Simulation summary

Crystal & Case & Theory & Remark & Result \\
\hline
otherwise clean Si(001)-(2×1) surface & band of the bend of GeH bonded to three Si (4 modes per cell) at the reacting site before the step H* + H* → H2(g) (at neighbouring atoms of two dimers in one row (Ge-H and Ge-H)), cell area 2.4 nm² & PBEsol & not checked against measurements & infrared band strength per cell for out-of-plane polarisation 0.0 km/mol \\
(101) surface of α-cristobalite SiO₂ with 4.9 Q³ silanols/nm² & band of the skeletal bend at N bonded to two C and Hf (mixed with the Hf-N stretch of N bonded to two C and Hf; rock of CH3 bonded to N; one mode per cell) at the reacting site before the step O-Hf(C5H5)(NMe2)2* → O-HfH(C5H5)(NMe2)* + MeN=CH2 (earlier: HfCp(NMe2)3 binds at O-H and loses NMe2 as HNMe2), cell area 1.6 nm² & PBEsol & not checked against measurements; rough, from few k-points & per-cell infrared absorption intensity summed over x and y in the surface plane 13 km/mol \\